First-principles data

Q: What does HISS give for N_O point defect close to the interface of amorphous HfO2 on amorphous InGa3Zn2O8 (site in the amorphous InGa3Zn2O8 film, 0.6 Å off interface 1, bonds to 1 gallium, 1 hafnium and 1 zinc) (remark: one site in one model; the glass itself may hold the carrier; includes a wider rearrangement of the stack; not converged with the cell's size; the same calculation in HSE06 missed its lab check)?
A: The defect level (+3/+2) above E_V of a-InGa3Zn2O8 is 2.92 eV, the defect level (+2/+1) above E_V of a-InGa3Zn2O8 is 3.36 eV and the defect level (+1/-1) above E_V of a-InGa3Zn2O8 is 3.29 eV.